Computed values

- (111) face of germanium capped with chlorine atoms, reaction H2(g) + Cl* → H* + HCl(g) (exchange with a surface group; the two bonds swap partners) at a surface Ge atom, surface supercell of 1.25 nm²: HSE06-D3(BJ)//r2SCAN+rVV10 with a CCSD(T) cluster correction (remark: not checked against measurements) binding energy before reaction (negative if bound) -0.04 eV, reaction energy from separated reactants to separated products 0.47 eV, reaction energy from separated reactants to adsorbed products, before desorption 0.26 eV, desorption energy of the gas-phase product 0.21 eV
- α-quartz SiO2(0001) with 9.7 geminal silanols per nm², etch step (*O)2SiF2 + CH2F2(g) → (*O)SiF3 + *OCH2F (CH2F2 breaking the Si-O back bond), 1.44 nm² cell: HSE06-D3(BJ)//r2SCAN+rVV10 (remark: not checked against measurements) binding energy of the reactant to the surface (negative if bound) -0.32 eV, energy of reaction (infinitely separated reactants to product) 1.56 eV, reaction energy from separated reactants to product at the most favorable site found 0.67 eV
- Si0.5Ge0.5(100)-(2×1), with one Cl on each dimer atom, etch step (*Ge)(*Si)SiCl2 + HCl(g) → (*Si)SiCl3 + *GeH (HCl breaking the Si-Ge back bond; once the site has reacted with 1 HCl), 1.22 nm² cell: HSE06-D3(BJ)//r2SCAN+rVV10 with a ωB97M-V cluster correction (remark: not checked against measurements; includes the strain of a crowded layer; one random arrangement of the alloy) initial-state adsorption energy E_ads (negative values indicate binding) -0.17 eV
- (110) face of silicon capped with hydrogen atoms, reaction SiHCl3(g) + H* → SiHCl2* + HCl(g) (exchange with a surface group; the two bonds swap partners) at a surface Si atom, surface supercell of 1.25 nm²: rev-vdW-DF2//r2SCAN+rVV10 (remark: not checked against measurements) binding energy before reaction (negative if bound) -0.27 eV, reaction energy from separated reactants to separated products 0.71 eV, reaction energy from separated reactants to adsorbed products, before desorption 0.49 eV, desorption energy of the gas-phase product 0.22 eV
- β-Si3N4(0001) with 6.0 NH2 and 6.0 NH per nm², reaction N-H* + SiHCl3 → N-SiCl3* + H2 (first ligand exchange), 1.50 nm² cell: r2SCAN+rVV10 (remark: not checked against measurements) initial-state adsorption energy ΔE_ads (negative if energetically favourable) -0.65 eV, reaction energy from separated reactants to separated products -1.12 eV, reaction energy from isolated reactants to adsorbed products (before desorption) -1.18 eV, E_des of the gas-phase product 0.07 eV
- hydroxylated monoclinic HfO2(-111) with 2.3×10¹⁴ cm⁻² terminal and 2.3×10¹⁴ cm⁻² bridging OH groups, reaction O-H* + MoF6 → O-MoF5* + HF (first ligand exchange), surface supercell of 1.31 nm²: r2SCAN+rVV10 (remark: not checked against measurements; other bonds change too) binding energy before reaction (negative if bound) -2.90 eV, reaction energy from separated reactants to separated products -2.73 eV, reaction energy from separated reactants to adsorbed products, before desorption -2.51 eV
- otherwise H-covered 4H-SiC(11-20), reaction SiH3Cl(g) → SiH3* + Cl* (dissociative adsorption; SiH3 goes to the C atom and Cl to the Si atom) at two bonded surface atoms (bare Si and bare C), surface supercell of 1.07 nm²: rev-vdW-DF2//r2SCAN+rVV10 (remark: not checked against measurements) binding energy before reaction (negative if bound) -0.55 eV, E_rxn (product vs. separated reactants) -2.48 eV